Simulation summary

| Formula | Symmetry | Method | Rigidity modulus [GPa] | Young's modulus [GPa] |
|---|---|---|---|---|
| BiNiSe | P213 | r²SCAN+rVV10 | 49 | 125 |
| Mn5As4 | Cmc21 | DFT-r2SCAN | 36 | 93 |
| Al7Ta16AsO48 | Fmmm | DFT-r2SCAN | 124 | 319 |
| Pd6Ag3Te | P21/m | DFT-PBEsol | 43 | 118 |